Simulation summary

We ran PET-OMAD-S (machine-learned potential) on B3NP2 (space group P3m1, trigonal) and found that its cell volume per atom is 10 Å³ per atom.